According to r2SCAN, cubic GaSc3N (Pm-3m, no. 221) has a strongest Raman line efficiency of 0 ×10⁻⁹ per cm per sr and a total Raman efficiency of 0 ×10⁻⁹ per cm per sr.